[r²SCAN+rVV10] VAlO4 [#12]: formation energy per atom = -2.89 eV atom⁻¹
[r2SCAN] MgO: calculated direct band gap = 5.68 eV [experimental value: band gap = 8.0 eV (probably optical gap)]
[r2SCAN] DyLiSe2 [#166], (0001) face, same facet, different termination (remark: may be polar): surface energy σ = 1.04 J m-2
[r2SCAN] TaSbO4 [#15]: theoretical density = 7.41 g/cm³, formation energy with respect to competing phases = 6 meV per atom, cohesive energy = 6.06 eV atom⁻¹ [experimental value: TaSbO4 (stibiotantalite, Pna21): density = 7.53 g/cm³]